Calculated properties

HSE06-D3(BJ)//r2SCAN+rVV10 run on β-ZrF4 (-111) facet, reaction Zr* + F* + SiI4(g) → ZrI* + SiFI3(g) at a top Zr atom (originally bonded to 6 F), 1.80 nm² cell (remark: not checked against measurements) finished: energy of reaction for ligand uptake = -0.11 eV
HSE06-D3(BJ)//r2SCAN+rVV10 run on α-AlF3(11-20), reaction Al* + F* + Hacac(g) → Al(acac)* + HF(g) at a top Al atom (originally bonded to 5 F), 1.39 nm² cell (remark: not checked against measurements) finished: energy of reaction for ligand uptake = -1.51 eV
RPBE//r2SCAN+rVV10 run on amorphous GaF3, reaction Ga(CH3)* + F* + Al(CH3)3(g) → Ga(CH3)2* + AlF(CH3)2(g) at a top Ga atom (originally bonded to 5 F), 1.39 nm² cell (remark: not checked against measurements; a state may be metastable; one site of one small amorphous model) finished: energy of reaction for ligand uptake = -0.10 eV
RPBE//r2SCAN+rVV10 run on (01-12) surface of InF3, reaction In(py)* + pyridine(g) → In(py)2* (py = pyridine) at a top In atom (originally bonded to 6 F), 1.17 nm² cell (remark: not checked against measurements; a state may be metastable; crowded by its periodic images) finished: energy of reaction for ligand uptake = -0.09 eV
HSE06-D3(BJ)//r2SCAN+rVV10 run on SnO2(110) (rutile, fluorinated, F coverage 9.3 nm⁻²), reaction Sn(CH3)* + F* + CH4(g) → Sn(CH3)2* + HF(g) at a top Sn atom (originally bonded to 5 O and 1 F), 1.29 nm² cell (remark: not checked against measurements; a state may be metastable; sensitive to the slab's thickness) finished: energy of reaction for ligand uptake = 3.31 eV
rev-vdW-DF2//r2SCAN+rVV10 run on amorphous Al2O3 at zero adsorbate coverage, reaction Al* + CH3OH(g) → Al(OCH3)* + H* (on O) at a top Al atom (originally bonded to 3 O), 1.11 nm² cell (remark: not checked against measurements; one patch of a glass that a learned potential made) finished: energy of reaction for ligand uptake = -1.81 eV
r2SCAN+rVV10 run on fluorinated β-Ga2O3 (010) surface with an F coverage of 11.6 nm⁻², reaction Ga(NMe2)* + F* + Ga(NMe2)3(g) → Ga(NMe2)2* + GaF(NMe2)2(g) at a top Ga atom (originally bonded to 3 F and 2 O), 1.37 nm² cell (remark: not checked against measurements; a state may be metastable; the surface is metastable, as it has a lower form) finished: energy of reaction for ligand uptake = -0.25 eV
HSE06-D3(BJ)//r2SCAN+rVV10 run on chlorinated monoclinic HfO2(-111), with 9.2 Cl per nm², reaction Hf* + Cl* + Hacac(g) → Hf(acac)* + HCl(g) at a top Hf atom (originally bonded to 4 O and 3 Cl), 1.31 nm² cell (remark: not checked against measurements; includes the strain of a crowded layer; may include a rearrangement of the surface) finished: energy of reaction for ligand uptake = -0.88 eV